First-principles data

| formula | case | method | remark | result |
|---|---|---|---|---|
| clean (10-10) surface of AlN | reaction GeH4(g) → GeH3* + H* (dissociative adsorption; GeH3 goes to the N atom and H to the Al atom) at two bonded surface atoms (bare Al and bare N), 1.23 nm² slab cell | r2SCAN+rVV10 | - | ZPE shift of the forward reaction barrier, from the adsorbed state 0.00 eV; ZPE correction to the transition state energy, referenced to the separated reactants 0.03 eV; ΔZPE_ads before reaction 0.03 eV; change in zero-point energy from the separated reactants to the product 0.05 eV |
| interstitial oxygen near the interface between amorphous HfO2 and monolayer MoS2 | 0.1 Å into the monolayer MoS2 from interface 1, bonded to 1 S at charge 0, bonded to 1 H + 1 Hf at charge -2 | TASK | one site in one model; one charge is only metastable; the same calculation in HSE06 missed its lab check | ε(0/-1) − E_VBM (monolayer MoS2) 1.95 eV |